Relaxed structures from a DFT study of F on Te's site in CdTe (F-43m)

They can include metastable forms and reference structures, such as a clean host or a free molecule. Learned potentials proposed many of the starting structures, and made any amorphous part.

A periodic cell (Cd128FTe127, charge -1), relaxed in DD-r2SCAN (13.3% exact exchange):
256
Lattice="-13.0834 13.0834 13.0834 13.0834 -13.0834 13.0834 13.0834 13.0834 -13.0834" pbc="T T T"
Te 8.199 8.195 -8.197
Te 11.464 11.449 -8.196
Cd 6.557 6.575 -6.552
Cd 9.833 9.822 -6.551
Cd 16.342 9.808 -6.551
Cd 6.551 13.077 -6.553
Cd 9.808 16.35 -6.547
Te 8.181 4.93 -4.91
Te 14.718 4.906 -4.906
Te 4.916 8.199 -4.906
Te 11.458 8.18 -4.907
Te 17.978 8.18 -4.904
Te 8.192 11.449 -4.908
Te 4.909 14.7 -4.912
Te 8.167 17.977 -4.911
Cd 6.541 3.293 -3.276
Cd 13.076 3.274 -3.268
Cd 19.652 3.261 -3.262
Cd 16.358 6.532 -3.26
Cd 3.27 6.568 -3.271
Cd 9.821 6.552 -3.264
Cd 6.556 9.823 -3.261
Cd 13.095 9.808 -3.261
Cd 3.28 13.075 -3.26
Cd 9.832 13.075 -3.264
Cd 6.55 16.328 -3.269
Cd 3.302 19.627 -3.239
Te 4.905 4.929 -1.635
Te 11.445 4.908 -1.624
Te 18.005 4.901 -1.627
Te 1.634 8.199 -1.625
Te 8.193 8.192 -1.62
Te 14.721 8.167 -1.622
Te 11.466 11.447 -1.62
Te 4.93 11.455 -1.61
Te 8.193 14.703 -1.624
Te 4.916 17.946 -1.624
Cd 3.225 22.868 -0.076
Cd 3.264 3.293 0
Cd 9.795 3.261 -0.006
Cd 16.36 3.267 0.004
Cd 13.081 6.54 0.028
Cd -0.012 6.575 0.016
Cd 6.545 6.554 0.005
Cd 3.279 9.824 0.016
Cd 9.833 9.817 0.031
Cd 16.339 9.809 0.032
Cd 6.585 13.07 0.044
Cd 3.271 16.328 0.009
Cd 9.819 16.344 0.017
Cd 6.531 19.616 -0.01
Te 4.894 1.632 1.612
Te 11.436 1.619 1.619
Te 18.008 1.617 1.62
Te 24.549 1.61 1.592
Te 1.631 4.93 1.64
Te 8.176 4.908 1.635
Te 14.723 4.893 1.646
Te 21.257 4.902 1.639
Te 1.63 17.976 1.626
Te 4.887 21.272 1.599
Te 1.632 24.531 1.598
Te -1.657 8.195 1.659
Te 4.921 8.192 1.652
Te 11.466 8.189 1.672
Te 17.972 8.183 1.676
Te 1.633 11.449 1.651
Te 8.241 11.464 1.7
Te 4.917 14.703 1.652
Cd 3.25 -0.004 3.243
Cd 9.768 -0.014 3.227
Cd 22.906 -0.012 3.234
Cd -0.009 3.261 3.244
Cd 3.272 19.623 3.243
Cd 0.014 22.893 3.239
Cd 16.365 -0.006 3.262
Cd 13.082 3.245 3.262
Cd 6.535 3.261 3.254
Cd 19.621 3.262 3.274
Cd 9.822 6.533 3.281
Cd 16.328 6.55 3.314
Cd 3.276 6.552 3.28
Cd -0.01 9.822 3.292
Cd 6.571 9.817 3.293
Cd 13.128 9.785 3.347
Cd 3.277 13.075 3.291
Cd -0.007 16.35 3.268
Cd 6.558 16.344 3.277
Cd 9.921 13.055 3.38
Te 8.16 -4.892 4.891
Te 14.718 -4.884 4.896
Te 4.887 -1.637 4.891
Te 11.423 -1.628 4.882
Te 18.026 -1.648 4.869
Te 1.635 1.642 4.895
Te 8.16 1.619 4.895
Te 14.724 1.617 4.903
Te 21.276 1.617 4.887
Te -1.644 4.901 4.891
Te 4.917 4.908 4.904
Te 11.437 4.863 4.896
Te 17.986 4.885 4.909
Te 1.633 8.18 4.917
Te 8.213 8.189 4.925
Te -1.655 11.449 4.924
Te 4.921 11.447 4.925
Te 1.633 14.719 4.912
Te 8.2 14.715 4.918
Te -1.652 17.985 4.899
Te 4.909 17.992 4.895
Te 1.632 21.25 4.894
Te 14.753 8.183 4.975
Te 11.595 11.48 5.054
Cd 6.532 -6.531 6.536
Cd 13.083 -6.516 6.542
Cd 9.797 -3.26 6.532
Cd 16.37 -3.253 6.526
Cd 0.003 0.002 6.533
Cd 6.521 -0.008 6.535
Cd 13.073 -0.009 6.532
Cd 9.803 3.245 6.541
Cd 3.272 3.274 6.535
Cd -0.011 6.532 6.538
Cd 6.569 6.54 6.541
Cd 13.051 6.544 6.51
Cd -0.01 13.086 6.546
Cd -3.298 16.345 6.534
Cd 3.277 16.358 6.54
Cd -0.005 19.616 6.532
Cd 16.338 3.273 6.557
Cd 19.581 6.549 6.568
Cd -3.304 9.809 6.557
Cd 3.28 9.808 6.554
Cd 9.888 9.785 6.587
Cd 6.569 13.08 6.563
Cd 15.697 9.924 7.199
Te 17.921 8.182 8.143
Te 8.172 -8.153 8.181
Te 14.718 -8.145 8.177
Te 11.437 -4.884 8.178
Te 1.635 -1.633 8.177
Te 8.161 -1.634 8.179
Te 14.718 -1.638 8.177
Te -1.63 1.636 8.176
Te 4.9 1.636 8.179
Te 11.444 1.617 8.183
Te 1.635 4.906 8.177
Te 8.186 4.893 8.182
Te 14.718 4.914 8.177
Te -1.649 8.167 8.175
Te 4.919 8.167 8.18
Te 11.515 8.182 8.212
Te -4.945 11.448 8.175
Te 1.635 11.45 8.177
Te 8.214 11.448 8.18
Te -1.648 14.726 8.177
Te 4.918 14.726 8.178
Cd 13.737 9.923 9.16
Cd 13.069 -9.762 9.827
Cd 9.796 -6.509 9.824
Cd 6.52 -3.261 9.822
Cd 13.066 -3.253 9.829
Cd 3.267 0.002 9.822
Cd 9.802 -0.006 9.824
Cd -0.002 3.274 9.819
Cd 6.545 3.266 9.819
Cd 13.098 3.273 9.797
Cd -3.299 6.54 9.814
Cd 3.281 6.532 9.817
Cd 9.855 6.549 9.787
Cd -6.619 9.785 9.767
Cd -0.01 9.808 9.801
Cd 6.573 9.809 9.798
Cd -3.3 13.08 9.792
Cd 3.279 13.086 9.809
Cd 9.904 13.013 9.859
Te 11.72 11.316 11.176
Te -8.325 11.48 11.301
Te 11.45 4.885 11.446
Te -4.943 8.189 11.43
Te 1.636 8.18 11.437
Te 8.216 8.183 11.431
Te 14.684 8.181 11.381
Te -1.652 11.447 11.429
Te 4.925 11.449 11.431
Te -4.931 14.715 11.437
Te 1.637 14.719 11.443
Te 8.22 14.693 11.43
Te 14.68 -11.399 11.467
Te 11.43 -8.134 11.465
Te 8.154 -4.888 11.469
Te 4.889 -1.635 11.467
Te 11.41 -1.648 11.486
Te 1.635 1.642 11.46
Te 8.161 1.617 11.467
Te 14.712 1.617 11.452
Te -1.647 4.908 11.451
Te 4.914 4.901 11.464
Cd 9.996 9.855 12.899
Cd 13.109 6.549 13.041
Cd 13.036 13.013 12.992
Cd -6.651 13.055 12.975
Cd 9.813 -9.814 13.082
Cd 6.526 -6.526 13.116
Cd 0.02 -0.004 13.112
Cd 6.53 -0.012 13.121
Cd 13.071 -0.006 13.093
Cd 3.278 3.261 13.111
Cd 9.815 3.262 13.081
Cd -0.007 6.552 13.074
Cd 6.573 6.558 13.068
Cd -3.302 9.816 13.062
Cd 3.28 9.822 13.063
Cd -0.008 13.075 13.064
Cd 6.578 13.072 13.073
Cd 9.744 -3.25 13.152
Te 8.278 11.414 14.617
Te -1.625 1.632 14.743
Te 11.428 1.617 14.735
Te -4.906 4.908 14.72
Te 1.639 4.93 14.715
Te 8.179 4.902 14.716
Te -1.651 8.192 14.703
Te 4.926 8.195 14.696
Te 11.465 8.182 14.68
Te 1.637 11.449 14.704
Te -4.972 11.464 14.654
Te 8.075 -1.669 14.821
Te 1.638 -1.635 14.757
Te 4.887 1.61 14.763
Cd 3.281 6.575 16.338
Cd 9.827 6.558 16.323
Cd -6.564 9.816 16.324
Cd -0.01 9.823 16.339
Cd 6.609 9.834 16.287
Cd 9.78 -6.526 16.37
Cd 3.317 -0.07 16.446
Cd 9.775 -0.012 16.365
Cd 0.006 3.293 16.355
Cd 6.54 3.27 16.356
Cd -3.276 6.554 16.35
Cd 6.356 -3.228 16.539
Te 8.137 -4.901 18.007
Te 8.133 1.61 18.009
Te 1.673 1.684 17.971
Te -1.636 4.929 17.99
Te 4.922 4.95 17.973
Te 4.632 -1.767 18.263
Cd 6.449 -0.07 19.578
Cd -3.271 3.293 19.632
Cd 3.284 3.321 19.612
Cd 0.123 0.148 19.748
Te 4.925 1.685 21.223
F 1.637 -0.312 21.259
Te -1.655 1.684 21.299
Cd 3.148 0.148 22.773

A periodic cell (Cd128FTe127, charge +1), relaxed in r2SCAN:
256
Lattice="-13.1149 13.1149 13.1149 13.1149 -13.1149 13.1149 13.1149 13.1149 -13.1149" pbc="T T T"
Cd 13.115 9.837 -9.82
Cd 9.821 13.107 -9.81
Te 14.749 8.193 -8.182
Te 11.471 11.471 -8.182
Te 8.184 14.758 -8.185
Cd 13.104 6.553 -6.55
Cd 9.831 9.826 -6.55
Te 11.449 8.171 -4.907
Te 8.19 11.471 -4.918
Te 4.912 14.754 -4.912
Cd 19.663 3.277 -3.274
Cd 9.793 6.515 -3.29
Cd 16.392 6.549 -3.287
Cd 3.282 6.568 -3.266
Cd 6.551 9.834 -3.279
Cd 13.103 9.825 -3.293
Cd 9.827 13.114 -3.287
Cd 6.555 16.385 -3.274
Cd 3.253 19.628 -3.253
Te 14.746 8.187 -1.652
Te 11.465 11.468 -1.652
Te 21.306 1.646 -1.626
Te 4.905 4.897 -1.645
Te 11.459 4.906 -1.646
Te 18.029 4.919 -1.636
Te 1.639 8.197 -1.629
Te 8.184 8.181 -1.646
Te 4.911 11.472 -1.641
Te 1.638 14.754 -1.628
Te 8.197 14.751 -1.636
Te 4.925 18.027 -1.626
Te 1.681 21.33 -1.626
Cd 13.113 0.005 0.01
Cd 19.671 -0.004 0.014
Cd 3.275 3.26 -0.002
Cd 9.819 3.272 -0.005
Cd 16.395 3.265 -0.008
Cd 6.55 6.541 -0.005
Cd 13.103 6.55 -0.02
Cd 0.003 6.558 0.013
Cd 3.283 9.835 0.01
Cd 9.828 9.824 -0.02
Cd -0.005 13.117 0.01
Cd 6.543 13.117 -0.008
Cd 3.274 16.393 0.014
Cd 0.003 19.691 -0.002
Cd -0.027 0.027 0.068
Te 8.185 -1.636 1.64
Te 14.754 -1.639 1.641
Te 4.912 1.634 1.646
Te 11.466 1.646 1.642
Te 18.031 1.64 1.645
Te 1.642 4.907 1.64
Te 8.195 4.917 1.643
Te 14.738 4.903 1.621
Te -1.641 8.198 1.645
Te 4.924 8.188 1.642
Te 11.468 8.19 1.63
Te 1.639 11.476 1.641
Te 8.181 11.46 1.621
Te 4.918 14.753 1.645
Te 1.635 18.044 1.64
Te -1.635 21.317 1.646
Te 1.639 -1.639 1.654
Te -1.66 1.66 1.687
Cd 16.388 6.523 3.238
Cd 13.131 9.853 3.201
Cd 9.801 13.11 3.238
Cd 6.571 -3.271 3.305
Cd 13.115 -3.275 3.281
Cd 19.678 -3.282 3.28
Cd 3.277 -0.001 3.295
Cd 9.829 0.003 3.28
Cd 16.393 -0.004 3.281
Cd 0.007 3.293 3.305
Cd 6.556 3.278 3.283
Cd 13.106 3.28 3.288
Cd 19.67 3.28 3.282
Cd -3.28 6.559 3.282
Cd 3.281 6.551 3.28
Cd 9.832 6.554 3.284
Cd 0.003 9.837 3.281
Cd 6.558 9.828 3.288
Cd -3.281 13.123 3.288
Cd 3.274 13.114 3.281
Cd -0.004 16.4 3.28
Cd 6.558 16.392 3.282
Cd -3.278 19.674 3.283
Cd 3.27 19.658 3.305
Te 8.208 -4.921 4.93
Te 14.757 -4.917 4.916
Te 4.921 -1.635 4.933
Te 11.473 -1.637 4.916
Te 18.034 -1.642 4.916
Te 1.643 1.643 4.932
Te 8.202 1.65 4.926
Te 14.75 1.638 4.916
Te -1.643 4.93 4.93
Te 4.928 4.923 4.926
Te 11.483 4.938 4.934
Te 18.027 4.928 4.92
Te 1.642 8.195 4.916
Te 8.216 8.205 4.934
Te 14.708 8.17 4.881
Te 11.447 11.43 4.881
Te -1.639 11.479 4.916
Te 4.916 11.472 4.916
Te 8.206 14.749 4.92
Te 1.636 14.756 4.916
Te -1.651 18.028 4.926
Te 4.921 18.021 4.93
Te -4.924 21.301 4.926
Cd 13.109 -6.545 6.549
Cd 16.398 3.266 6.549
Cd -3.267 9.831 6.549
Cd 6.544 13.12 6.549
Cd 6.549 -6.55 6.556
Cd 3.277 -3.277 6.563
Cd 9.844 -3.275 6.564
Cd 16.396 -3.277 6.558
Cd 0.001 -0.001 6.563
Cd 6.561 0.01 6.565
Cd 13.111 -0.001 6.558
Cd 19.663 -0.004 6.564
Cd -3.272 3.271 6.556
Cd 3.288 3.283 6.565
Cd 9.836 3.29 6.566
Cd -6.528 6.527 6.564
Cd 0.003 6.566 6.564
Cd 6.568 6.558 6.566
Cd 13.093 6.554 6.615
Cd 3.277 9.833 6.558
Cd 9.832 9.815 6.615
Cd -6.555 13.136 6.615
Cd 0 13.118 6.558
Cd -3.291 16.393 6.566
Cd 3.274 16.385 6.564
Cd -6.559 19.661 6.566
Te 8.184 -8.184 8.21
Te 14.753 -8.181 8.198
Te 4.916 -4.917 8.201
Te 11.481 -4.917 8.203
Te 18.03 -4.922 8.196
Te 1.639 -1.639 8.203
Te 8.203 -1.635 8.196
Te 14.754 -1.639 8.194
Te -1.639 1.638 8.201
Te 11.477 1.643 8.196
Te 4.943 1.665 8.208
Te -4.907 4.906 8.21
Te 1.643 4.925 8.197
Te 14.754 4.903 8.198
Te 8.259 4.981 8.213
Te -1.639 8.202 8.203
Te 4.921 8.199 8.196
Te 11.63 8.352 8.249
Te -4.903 11.475 8.198
Te 1.639 11.476 8.194
Te 8.18 11.476 8.198
Te 4.917 14.749 8.203
Te -1.644 14.752 8.196
Te -4.982 17.97 8.213
Te 1.634 18.026 8.197
Te -8.165 8.165 8.252
Cd 9.838 -6.549 9.841
Cd 6.566 -3.278 9.828
Cd 13.123 -3.277 9.84
Cd 3.289 0.011 9.822
Cd 9.841 0.002 9.836
Cd 16.384 -0.001 9.84
Cd 0 3.288 9.828
Cd 6.599 3.321 9.825
Cd 13.11 3.268 9.849
Cd -3.271 6.559 9.841
Cd 3.28 6.563 9.836
Cd 9.93 6.652 9.823
Cd 0.001 9.845 9.84
Cd 6.546 9.832 9.849
Cd -3.269 13.119 9.849
Cd 3.277 13.106 9.84
Cd -6.652 16.3 9.823
Cd -0.002 16.388 9.836
Cd 13.139 -9.792 9.862
Cd -6.514 9.861 9.862
Cd 13.297 10.019 9.92
Cd 9.792 13.09 9.861
Te 11.468 -8.191 11.489
Te 8.195 -4.915 11.479
Te 4.927 -1.632 11.463
Te 11.482 -1.636 11.474
Te 1.646 1.649 11.463
Te 8.209 1.655 11.468
Te -1.637 4.917 11.479
Te 4.933 4.93 11.468
Te 11.488 4.94 11.47
Te -4.913 8.19 11.489
Te 1.642 8.204 11.474
Te 8.218 8.21 11.47
Te -8.215 11.433 11.49
Te -1.64 11.476 11.487
Te 4.917 11.475 11.486
Te 11.493 11.518 11.489
Te -4.94 14.742 11.47
Te 1.636 14.747 11.474
Cd 9.834 -9.835 13.131
Cd 6.558 -6.559 13.112
Cd 3.298 -3.298 13.072
Cd 9.849 -3.281 13.107
Cd -0.02 0.019 13.072
Cd 6.565 0.012 13.095
Cd -3.281 3.28 13.112
Cd 3.29 3.286 13.095
Cd 9.843 3.295 13.11
Cd -6.557 6.556 13.131
Cd -0.003 6.571 13.107
Cd 6.573 6.565 13.11
Cd -3.279 9.84 13.128
Cd 3.28 9.832 13.125
Cd 9.854 9.84 13.113
Cd -6.577 13.112 13.113
Cd -9.81 9.809 13.183
Te 1.639 -1.639 14.69
Te 8.211 -1.623 14.736
Te 4.925 1.646 14.745
Te 1.655 4.933 14.735
Te 8.191 -8.192 14.761
Te 4.914 -4.915 14.754
Te -1.637 1.636 14.754
Te 11.469 1.648 14.757
Te -4.913 4.913 14.761
Te 8.197 4.919 14.758
Te -8.177 8.177 14.802
Te -1.639 8.196 14.76
Te 4.926 8.191 14.757
Te 8.207 11.472 14.755
Cd 3.261 -0.017 16.316
Cd 6.591 -3.274 16.353
Cd 0.004 3.313 16.353
Cd 6.56 3.282 16.399
Cd -3.278 6.556 16.396
Cd 3.286 6.556 16.402
Te 8.186 -4.913 18.035
Te 4.945 -1.594 17.996
Te 8.176 1.631 18.049
Te 1.684 1.667 17.996
Te -1.635 4.908 18.034
Te 4.909 4.898 18.049
Cd 3.645 -3.646 19.315
Cd -0.368 0.367 19.314
Cd -3.309 3.309 19.678
Cd 3.299 3.282 19.73
Te 4.763 1.485 21.364
Te -1.672 1.672 21.367
F 1.639 -1.639 22.232
Cd 3.095 -0.183 23.035
Te 1.597 1.622 24.604

A periodic cell (Cd128FTe127, charge -1), relaxed in r2SCAN:
256
Lattice="-13.1149 13.1149 13.1149 13.1149 -13.1149 13.1149 13.1149 13.1149 -13.1149" pbc="T T T"
Te 8.219 8.215 -8.217
Te 11.491 11.476 -8.215
Cd 6.573 6.59 -6.568
Cd 9.856 9.846 -6.566
Cd 16.382 9.831 -6.566
Cd 9.831 16.39 -6.562
Te 8.199 4.94 -4.921
Te 14.754 4.918 -4.918
Te 4.928 8.218 -4.918
Te 11.485 8.199 -4.919
Te 18.022 8.199 -4.916
Te 8.211 11.477 -4.92
Te 8.185 18.021 -4.922
Cd 6.555 3.298 -3.284
Cd 13.108 3.282 -3.276
Cd 19.698 3.269 -3.27
Cd 16.398 6.548 -3.268
Cd 3.278 6.583 -3.278
Cd 9.844 6.567 -3.272
Cd 6.572 9.847 -3.269
Cd 13.126 9.831 -3.269
Cd 3.288 13.106 -3.268
Cd 9.855 13.107 -3.271
Cd 6.565 16.369 -3.277
Cd 3.309 19.68 -3.248
Te 4.917 4.94 -1.64
Te 11.472 4.92 -1.628
Te 18.048 4.913 -1.631
Te 1.638 8.218 -1.629
Te 8.212 8.211 -1.624
Te 14.756 8.187 -1.626
Te 4.942 11.483 -1.614
Te 11.494 11.474 -1.624
Te 8.212 14.738 -1.628
Te 4.926 17.993 -1.63
Cd 3.232 22.922 -0.076
Cd 3.272 3.298 -0.002
Cd 9.819 3.268 -0.006
Cd 16.398 3.275 0.005
Cd -0.011 6.59 0.016
Cd 6.561 6.569 0.005
Cd 13.113 6.556 0.028
Cd 3.287 9.847 0.015
Cd 9.857 9.84 0.03
Cd 16.378 9.833 0.033
Cd 6.601 13.101 0.045
Cd 3.28 16.369 0.008
Cd 9.842 16.383 0.017
Cd 6.547 19.663 -0.01
Te 4.907 1.635 1.616
Te 11.464 1.624 1.624
Te 18.051 1.622 1.624
Te 24.608 1.613 1.596
Te 1.635 4.939 1.643
Te 8.196 4.92 1.639
Te 21.308 4.914 1.643
Te 1.634 18.022 1.628
Te 4.899 21.324 1.603
Te 1.636 24.591 1.601
Te 14.758 4.907 1.651
Te -1.661 8.214 1.663
Te 4.932 8.211 1.656
Te 11.493 8.209 1.676
Te 18.015 8.203 1.68
Te 1.637 11.477 1.655
Te 8.261 11.491 1.705
Te 4.929 14.738 1.656
Cd 9.791 -0.014 3.235
Cd 22.96 -0.012 3.243
Cd 0.014 22.948 3.247
Cd 3.257 -0.004 3.251
Cd 16.404 -0.006 3.27
Cd -0.009 3.269 3.253
Cd 6.551 3.268 3.263
Cd 13.113 3.254 3.271
Cd 19.667 3.271 3.284
Cd 9.846 6.548 3.289
Cd 3.284 6.567 3.287
Cd 16.365 6.568 3.324
Cd -0.01 9.846 3.3
Cd 6.587 9.84 3.3
Cd 3.285 13.107 3.299
Cd -0.006 16.39 3.274
Cd 6.573 16.383 3.285
Cd 3.28 19.671 3.251
Cd 13.161 9.807 3.355
Cd 9.945 13.086 3.388
Te 8.18 -4.904 4.903
Te 14.754 -4.896 4.908
Te 18.07 -1.652 4.881
Te 4.899 -1.641 4.903
Te 11.45 -1.632 4.894
Te 1.638 1.646 4.907
Te 8.18 1.624 4.907
Te 14.76 1.622 4.915
Te 21.326 1.622 4.899
Te -1.648 4.913 4.903
Te 4.929 4.92 4.916
Te 11.466 4.878 4.91
Te 18.029 4.899 4.922
Te 1.637 8.199 4.928
Te 8.233 8.209 4.937
Te -1.659 11.476 4.935
Te 4.933 11.474 4.937
Te 1.637 14.755 4.923
Te 8.22 14.75 4.929
Te -1.656 18.028 4.91
Te 4.92 18.035 4.907
Te 1.636 21.301 4.905
Te 14.792 8.21 4.993
Te 11.622 11.505 5.065
Cd 9.821 -3.268 6.548
Cd 16.409 -3.261 6.541
Cd 0.003 0.002 6.549
Cd 13.104 -0.009 6.548
Cd 19.681 -0.006 6.546
Cd 13.084 6.565 6.527
Cd -3.306 16.384 6.549
Cd -0.005 19.663 6.547
Cd 6.549 -6.548 6.552
Cd 13.114 -6.531 6.558
Cd 6.537 -0.008 6.551
Cd 3.28 3.282 6.551
Cd 9.828 3.254 6.556
Cd 16.377 3.283 6.574
Cd -0.011 6.548 6.553
Cd 6.584 6.556 6.556
Cd 19.627 6.568 6.586
Cd -3.312 9.834 6.573
Cd 3.287 9.831 6.569
Cd 9.912 9.807 6.604
Cd -0.009 13.117 6.561
Cd 6.584 13.111 6.578
Cd 3.284 16.397 6.556
Cd 15.733 9.969 7.217
Te 8.193 -8.175 8.201
Te 14.754 -8.166 8.197
Te 11.465 -4.896 8.198
Te 1.639 -1.638 8.197
Te 8.181 -1.638 8.199
Te 14.754 -1.642 8.197
Te -1.635 1.64 8.195
Te 4.913 1.64 8.199
Te 11.472 1.622 8.204
Te 18.035 1.622 8.191
Te 1.639 4.918 8.197
Te 8.208 4.907 8.202
Te 14.754 4.929 8.197
Te -1.653 8.187 8.195
Te 4.931 8.187 8.2
Te 11.549 8.21 8.235
Te 17.958 8.21 8.158
Te -4.957 11.476 8.194
Te 1.639 11.477 8.197
Te 8.235 11.476 8.2
Te -1.651 14.761 8.197
Te 4.929 14.761 8.198
Cd 13.771 9.971 9.18
Cd 9.819 -6.525 9.847
Cd 6.536 -3.269 9.846
Cd 3.275 0.002 9.845
Cd 9.827 -0.006 9.848
Cd -0.003 3.282 9.843
Cd 6.562 3.275 9.842
Cd 13.13 3.283 9.82
Cd 3.289 6.548 9.841
Cd -3.307 6.556 9.838
Cd 9.881 6.569 9.808
Cd -6.634 9.807 9.79
Cd -0.01 9.831 9.825
Cd 6.589 9.834 9.821
Cd -3.307 13.111 9.816
Cd 3.286 13.117 9.833
Cd 13.101 -9.786 9.85
Cd 13.098 -3.261 9.853
Cd 9.927 13.044 9.885
Te 11.75 11.342 11.201
Te -8.344 11.505 11.329
Te 14.715 8.21 11.401
Te 14.715 -11.431 11.492
Te 11.458 -8.155 11.493
Te 8.173 -4.9 11.496
Te 11.437 -1.652 11.514
Te 4.901 -1.639 11.495
Te 1.639 1.646 11.487
Te 8.181 1.622 11.495
Te 14.747 1.622 11.479
Te -1.651 4.92 11.479
Te 4.926 4.913 11.492
Te 11.479 4.899 11.472
Te -4.955 8.209 11.457
Te 1.64 8.199 11.466
Te 8.237 8.203 11.458
Te -1.655 11.474 11.457
Te 4.936 11.476 11.459
Te 8.239 14.728 11.457
Te -4.942 14.75 11.465
Te 1.64 14.755 11.471
Cd 10.021 9.88 12.93
Cd 13.065 13.044 13.024
Cd -6.667 13.086 13.006
Cd 9.836 -9.838 13.114
Cd 6.541 -6.541 13.148
Cd 0.02 -0.004 13.143
Cd 13.103 -0.006 13.124
Cd 3.287 3.269 13.142
Cd 9.84 3.271 13.11
Cd -0.006 6.567 13.107
Cd 6.589 6.574 13.099
Cd 13.143 6.569 13.07
Cd -3.309 9.84 13.094
Cd 3.287 9.846 13.095
Cd -0.008 13.107 13.096
Cd 6.593 13.103 13.105
Cd 9.767 -3.257 13.183
Cd 6.547 -0.011 13.152
Te -1.655 8.211 14.738
Te 4.938 8.215 14.732
Te 11.493 8.203 14.714
Te 8.299 11.442 14.652
Te -4.984 11.491 14.69
Te 1.641 11.477 14.739
Te 1.642 -1.639 14.793
Te -1.629 1.635 14.778
Te 4.899 1.614 14.798
Te 11.456 1.622 14.77
Te -4.918 4.92 14.755
Te 1.643 4.94 14.752
Te 8.2 4.914 14.751
Te 8.094 -1.673 14.857
Cd 6.625 9.858 16.326
Cd 9.803 -6.541 16.41
Cd 9.799 -0.011 16.404
Cd 0.006 3.298 16.396
Cd 6.556 3.277 16.395
Cd -3.284 6.569 16.39
Cd 3.289 6.59 16.378
Cd 9.852 6.574 16.361
Cd -6.579 9.84 16.364
Cd -0.01 9.847 16.379
Cd 3.328 -0.071 16.486
Cd 6.371 -3.234 16.579
Te 1.677 1.684 18.017
Te -1.639 4.94 18.034
Te 4.934 4.96 18.016
Te 8.156 -4.912 18.051
Te 8.153 1.614 18.052
Te 4.641 -1.773 18.31
Cd 6.465 -0.071 19.623
Cd -3.277 3.298 19.679
Cd 3.292 3.329 19.659
Cd 0.123 0.14 19.796
F 1.64 -0.356 21.31
Te 4.934 1.684 21.273
Te -1.656 1.684 21.351
Cd 3.155 0.14 22.828
